Simulation summary

| crystal | space group | functional | remark | result |
|---|---|---|---|---|
| CuFeSc2O5 | #187 | r²SCAN+U | the magnetic order is undecided | maximum magnetic moment on an individual atom 3.84 Bohr magnetons; magnetisation μ_0M 0.18 T; FM stabilisation energy against the most favourable competing order -232 meV per magnetic atom |
| Sc2Co3Ni5 | #160 | r2SCAN | the magnetic order is undecided | maximum magnetic moment on an individual atom 1.99 Bohr magnetons; magnetisation μ_0M 0.58 T; absolute spin polarisation at the Fermi level 56 %; FM stabilisation energy against the most favourable competing order 3 meV per magnetic atom |
| La3ScGe3 | #64 | r2SCAN | the magnetic order is undecided | maximum magnetic moment on an individual atom 0.21 Bohr magnetons; magnetisation μ_0M 0.04 T; absolute spin polarisation at the Fermi level 6 %; FM stabilisation energy against the most favourable competing order 0.0 meV per magnetic atom |
| CoAlB4 | #65 | r2SCAN | the magnetic order is undecided | maximum magnetic moment on an individual atom 0.35 Bohr magnetons; magnetisation μ_0M 0.00 T; absolute spin polarisation at the Fermi level 0.00 %; FM stabilisation energy against the most favourable competing order -3 meV per magnetic atom |
| KNiO2 | #12 | r²SCANh | the magnetic order is undecided | maximum magnetic moment on an individual atom 0.78 Bohr magnetons; magnetisation μ_0M 0.00 T; FM stabilisation energy against the most favourable competing order 0.0 meV per magnetic atom |
| CrRuTe3 | #10 | r²SCAN+rVV10 | - | maximum magnetic moment on an individual atom 3.78 Bohr magnetons; magnetisation μ_0M 0.30 T; absolute spin polarisation at the Fermi level 95 %; FM stabilisation energy against the most favourable competing order -6 meV per magnetic atom |
| CoAlB | #47 | r2SCAN | - | maximum magnetic moment on an individual atom 0.71 Bohr magnetons; magnetisation μ_0M 0.00 T; absolute spin polarisation at the Fermi level 0.00 %; FM stabilisation energy against the most favourable competing order -12 meV per magnetic atom |
| Al3CrO6 | R-3 | HSE06 | - | maximum magnetic moment on an individual atom 2.41 Bohr magnetons; magnetisation μ_0M 0.00 T; FM stabilisation energy against the most favourable competing order -96 meV per magnetic atom |
| Bi2MnSnS6 | #4 | r²SCAN+rVV10 | - | maximum magnetic moment on an individual atom 3.65 Bohr magnetons; magnetisation μ_0M 0.00 T; FM stabilisation energy against the most favourable competing order -8 meV per magnetic atom |
| Li2Ti2Te3 | #194 | r2SCAN | the magnetic order is undecided | maximum magnetic moment on an individual atom 1.46 Bohr magnetons; magnetisation μ_0M 0.00 T |
| SrV3Si2 | #10 | r2SCAN | - | maximum magnetic moment on an individual atom 0.94 Bohr magnetons; magnetisation μ_0M 0.00 T; absolute spin polarisation at the Fermi level 0.00 %; FM stabilisation energy against the most favourable competing order -11 meV per magnetic atom |
| Cu2BeO3 | #119 | HSE06 | - | maximum magnetic moment on an individual atom 0.70 Bohr magnetons; magnetisation μ_0M 0.00 T; FM stabilisation energy against the most favourable competing order -10 meV per magnetic atom |
| Fe19Ga9O40 | #5 | r²SCAN+U | - | maximum magnetic moment on an individual atom 3.95 Bohr magnetons; magnetisation μ_0M 0.97 T; FM stabilisation energy against the most favourable competing order -101.9 meV per magnetic atom |
| RbRh2F6 | #227 | PBEsol | - | maximum magnetic moment on an individual atom 0.35 Bohr magnetons; magnetisation μ_0M 0.08 T; absolute spin polarisation at the Fermi level 99 %; FM stabilisation energy against the most favourable competing order 12 meV per magnetic atom |
| AlVO3 | #161 | r²SCANh | - | maximum magnetic moment on an individual atom 1.55 Bohr magnetons; magnetisation μ_0M 0.50 T; FM stabilisation energy against the most favourable competing order 6 meV per magnetic atom |
| Co3TiS5 | #164 | r²SCAN+rVV10 | - | maximum magnetic moment on an individual atom 1.98 Bohr magnetons; magnetisation μ_0M 0.02 T; absolute spin polarisation at the Fermi level 19 %; FM stabilisation energy against the most favourable competing order -44 meV per magnetic atom |
| SnMo3SiN5 | #147 | r²SCAN+rVV10 | - | maximum magnetic moment on an individual atom 1.11 Bohr magnetons; magnetisation μ_0M 0.00 T; absolute spin polarisation at the Fermi level 0.00 % |
| Cu6FeO8 | #225 | r2SCAN | - | maximum magnetic moment on an individual atom 3.98 Bohr magnetons; magnetisation μ_0M 0.25 T; absolute spin polarisation at the Fermi level 16 %; FM stabilisation energy against the most favourable competing order 34 meV per magnetic atom |
| cubic cobalt diselenide | #205 | r2SCAN | - | maximum magnetic moment on an individual atom 1.11 Bohr magnetons; magnetisation μ_0M 0.23 T; absolute spin polarisation at the Fermi level 99 %; FM stabilisation energy against the most favourable competing order 93 meV per magnetic atom |
| Sc2Re | #6 | r2SCAN | the magnetic order is undecided | maximum magnetic moment on an individual atom 0.48 Bohr magnetons; magnetisation μ_0M 0.16 T; absolute spin polarisation at the Fermi level 3 %; FM stabilisation energy against the most favourable competing order 0.0 meV per magnetic atom |
| NbMoO2 | #6 | r2SCAN | the magnetic order is undecided | maximum magnetic moment on an individual atom 0.46 Bohr magnetons; magnetisation μ_0M 0.06 T; absolute spin polarisation at the Fermi level 9 %; FM stabilisation energy against the most favourable competing order 0.0 meV per magnetic atom |
| Co4Ni7PtH | #123 | r2SCAN | - | maximum magnetic moment on an individual atom 2.03 Bohr magnetons; magnetisation μ_0M 1.07 T; absolute spin polarisation at the Fermi level 65 %; FM stabilisation energy against the most favourable competing order 16 meV per magnetic atom |
| NbVFeAl5 | #107 | r2SCAN | the magnetic order is undecided | maximum magnetic moment on an individual atom 2.54 Bohr magnetons; magnetisation μ_0M 0.30 T; absolute spin polarisation at the Fermi level 25 %; FM stabilisation energy against the most favourable competing order 1 meV per magnetic atom |
| ZnPdV2O6 | #10 | r²SCAN+U | the magnetic order is undecided | maximum magnetic moment on an individual atom 0.69 Bohr magnetons; magnetisation μ_0M 0.00 T; absolute spin polarisation at the Fermi level 0.00 % |